Calculated properties

When CsAgO (space group I4/mmm) is calculated with PBE, the net magnetic moment is 0.00 μB/atom.

When LiIn2AlCl6 (space group Imm2) is calculated with r²SCAN+rVV10, the net magnetic moment is 0.00 μB/atom.

We ran r2SCAN on Ti3P (space group I-4) and found that its net magnetic moment is 0.00 μB/atom.

When BaPb<sub>4</sub>Sb<sub>2</sub>Te<sub>3</sub> (space group R-3m) is calculated with optB86b-vdW, the net magnetic moment is 0.00 μB/atom.

We ran PBE on Sc<sub>3</sub>IrAl<sub>3</sub>Si<sub>2</sub> (space group P-62m) and found that its net magnetic moment is 0.00 μB/atom.

We ran r²SCAN+U on Pb5Mn3O12 (space group R3) and found that its net magnetic moment is 0.15 μB/atom.

When WMoH2Br4 (space group C2/m) is calculated with r²SCAN+U, the net magnetic moment is 0.00 μB/atom.

We ran r²SCAN+rVV10 on TlCuCl2F (space group Cmme) and found that its net magnetic moment is 0.00 μB/atom.

When La<sub>4</sub>MgZn<sub>5</sub> (space group P4/m) is calculated with PBE, the net magnetic moment is 0.00 μB/atom.

When K2NiF4-type Rb<sub>2</sub>MnF<sub>4</sub> is calculated with r²SCANh, the net magnetic moment is 0.00 μB/atom.

We ran r²SCAN+U on AgMoF<sub>8</sub> (space group P2<sub>1</sub>) and found that its net magnetic moment is 0.00 μB/atom.

When LaTa3WO12 (space group Pm) is calculated with r2SCAN, the net magnetic moment is 0.00 μB/atom.

When tetragonal Na<sub>3</sub>SbS<sub>4</sub> (space group P-42<sub>1</sub>c) is calculated with HSE06, the net magnetic moment is 0.00 μB/atom.

When Li13N3S2 (space group Amm2) is calculated with r²SCAN+rVV10, the net magnetic moment is 0.00 μB/atom.

We ran r2SCAN on Ca<sub>2</sub>C<sub>3</sub> (space group P2<sub>1</sub>/c) and found that its net magnetic moment is 0.00 μB/atom.

We ran r²SCAN+rVV10 on Bi (space group P6/mmm) and found that its net magnetic moment is 0.00 μB/atom.

We ran r2SCAN on bcc Sn (space group Im-3m) and found that its net magnetic moment is 0.00 μB/atom.

When LiMnGe (space group F-43m) is calculated with PBE, the net magnetic moment is 1.25 μB/atom.

When BeSc<sub>2</sub>(SO<sub>4</sub>)<sub>4</sub> (space group P-4) is calculated with r2SCAN, the net magnetic moment is 0.00 μB/atom.

When Mo<sub>2</sub>(OH)Cl<sub>5</sub> (space group Pm) is calculated with HSE06+D3, the net magnetic moment is 0.00 μB/atom.

When CrUO6 (space group C2/c) is calculated with r²SCAN+U, the net magnetic moment is 0.00 μB/atom.

We ran HSEsol on Rb<sub>2</sub>KAs<sub>7</sub> (space group R3) and found that its net magnetic moment is 0.00 μB/atom.

We ran r2SCAN on Pb<sub>2</sub>MgF<sub>6</sub> (space group I4/mmm) and found that its net magnetic moment is 0.00 μB/atom.

We ran r2SCAN on Pt2Mo-type MoNi<sub>2</sub> (space group Immm) and found that its net magnetic moment is 0.00 μB/atom.